Computed values

When the reaction O-Hf(NEtMe)3* + iPrOH → O-Hf(NEtMe)2(OiPr)* + HNEtMe (co-reactant's ligand exchange; following O-H* + Hf(NEtMe)4 → O-Hf(NEtMe)3* + HNEtMe; the grafted Hf is bonded to one O and one OH of the surface) on hydroxylated α-cristobalite SiO₂(101) with 4.9 single silanols per nm² (surface cell area 1.63 nm²) is calculated with transition-state theory on HSE06-D3(BJ)//r²SCAN+rVV10 (remark: r2SCAN+rVV10 missed its lab check on barriers; the products lie above the transition state), the log10 of the rate constant in s⁻¹ from the adsorbed state at 100 °C is 8.9, the log10 of the rate constant in s⁻¹ from the adsorbed state at 200 °C is 9.7, the log10 of the rate constant in s⁻¹ from the adsorbed state at 300 °C is 10.2 and the log10 of the rate constant in s⁻¹ from the adsorbed state at 400 °C is 10.6.